MgCe (P4/mmm, #123)
functional: r2SCAN
density of states at the Fermi energy: 1.01 per eV per atom

VRuRh6 (P4/mmm)
functional: r2SCAN
shear modulus of elasticity: 162 GPa
elastic modulus (E): 405 GPa
Poisson's ratio: 0.25
crystal density: 11.7 g/cm3
bulk modulus −V(∂P/∂V): 274 GPa
elastic anisotropy (universal index): 0.32